Co3 Ru3 Ta2 (P-4m2, tetragonal)
functional: HSE06
D(E) averaged from about 0.4 eV below to about 0.4 eV above E$_F$: 0.620 states/eV per atom

C2 N1 Zr6 (P-31m, trigonal)
functional: GAM
D(E) averaged from about 0.4 eV below to about 0.4 eV above E$_F$: 0.784 states/eV per atom